wurtzite AlN (P63mc), O on N's site next to Zr on Al's site, charge -2, atom: Al with 1 O at 1.86 Å and 3 N at 1.93 to 1.97 Å, 1.9 Å from the defect | DFT-r2SCAN | ground-state Bader charge of Al: 2.19 e | change in Al Bader charge relative to the perfect crystal: -0.21 e
amorphous Al2O3 with 7.2 OH groups/nm², surface Al atom (bonded to 4 O, and to O of the adsorbate; 1.8 Å below the adsorbate-free surface's top heavy atom) beside intact adsorbed Hf(OiPr)4, coverage 0.45 per nm² | r2SCAN on r2SCAN+rVV10 geometries (remark: one small patch, and a learned potential made the glass; the surface is metastable, as it has a lower form) | ground-state Bader charge of Al: 2.52 e | Bader charge of Al with the core hole (hole charge included): 2.96 e